First-principles data

PtCuBe2 [No. 225], (111) slab by r²SCAN -> vacuum work function 4.5 eV
D022 tantalum trialuminide, (110) slab by r²SCAN -> vacuum work function 4.0 eV; vs measured: TaAl3 (phase not stated): work function 3 eV (1500 K, approximate)